Calculated properties

* Y3InC (Pm-3m): DFT-r2SCAN scattering efficiency of the strongest Raman-active phonon 0 ×10⁻⁹ per cm per sr, total Raman scattering efficiency 0 ×10⁻⁹ per cm per sr
* KMgH$_{3}$ (potassium magnesium hydride) (Pm$\bar{3}$m, no. 221): DFT-r2SCAN scattering efficiency of the strongest Raman-active phonon 0 ×10⁻⁹ per cm per sr, total Raman scattering efficiency 0 ×10⁻⁹ per cm per sr, ⟨ε$_{∞}$⟩ 3.29
* B1 silver bromide: DFT-r2SCAN scattering efficiency of the strongest Raman-active phonon 0 ×10⁻⁹ per cm per sr, total Raman scattering efficiency 0 ×10⁻⁹ per cm per sr, ⟨ε$_{∞}$⟩ 5.23 [observed: electronic permittivity 4.6]
* TmAl$_{3}$ (Pm$\bar{3}$m, no. 221): DFT-r2SCAN scattering efficiency of the strongest Raman-active phonon 0 ×10⁻⁹ per cm per sr, total Raman scattering efficiency 0 ×10⁻⁹ per cm per sr
* CsCl-type RuSi (Pm-3m): DFT-r2SCAN scattering efficiency of the strongest Raman-active phonon 0 ×10⁻⁹ per cm per sr, total Raman scattering efficiency 0 ×10⁻⁹ per cm per sr
* InTe (Fm-3m): r²SCAN+rVV10 scattering efficiency of the strongest Raman-active phonon 0 ×10⁻⁹ per cm per sr, total Raman scattering efficiency 0 ×10⁻⁹ per cm per sr
* HoTl (Pm$\bar{3}$m, no. 221): DFT-r2SCAN scattering efficiency of the strongest Raman-active phonon 0 ×10⁻⁹ per cm per sr, total Raman scattering efficiency 0 ×10⁻⁹ per cm per sr
* L12 TiIr$_{3}$: DFT-r2SCAN scattering efficiency of the strongest Raman-active phonon 0 ×10⁻⁹ per cm per sr, total Raman scattering efficiency 0 ×10⁻⁹ per cm per sr
* L12 Cu3Au (Pm-3m): DFT-r2SCAN scattering efficiency of the strongest Raman-active phonon 0 ×10⁻⁹ per cm per sr, total Raman scattering efficiency 0 ×10⁻⁹ per cm per sr
* L10 MgIn: DFT-r2SCAN scattering efficiency of the strongest Raman-active phonon 0 ×10⁻⁹ per cm per sr, total Raman scattering efficiency 0 ×10⁻⁹ per cm per sr
* CsCl-type ZrRu: DFT-r2SCAN scattering efficiency of the strongest Raman-active phonon 0 ×10⁻⁹ per cm per sr, total Raman scattering efficiency 0 ×10⁻⁹ per cm per sr
* ordered W$_{0.5}$Mo$_{0.5}$ (Cmmm, no. 65): DFT-r2SCAN scattering efficiency of the strongest Raman-active phonon 0 ×10⁻⁹ per cm per sr, total Raman scattering efficiency 0 ×10⁻⁹ per cm per sr